Simulation summary

| Compound | System | Theory | Remark | log10 of the site-normalized net reaction rate in s⁻¹ at 150 °C, with competing channels neglected | log10 of the site-normalized net reaction rate in s⁻¹ at 250 °C, with competing channels neglected | log10 of the site-normalized net reaction rate in s⁻¹ at 350 °C, with competing channels neglected |
|---|---|---|---|---|---|---|
| amorphous HfO₂ surface with an OH density of 6.7 nm⁻² | reaction O-[C6H15Si]* + HfCl4 → O-HfCl3* + [C6H15Si]Cl at a full inhibitor layer of butyl(dimethylamino)dimethylsilane (bound by SiMe2(nBu)(NMe2) + H* → SiC6H15* + C2H7N; 2.5 per nm²), 1.19 nm² cell, gas at 10 Pa | transition-state theory on optB88-vdW//r2SCAN+rVV10 | not checked against measurements; one patch of a glass that a learned potential made; with estimated vibrations | -20.2 | -16.7 | -14.4 |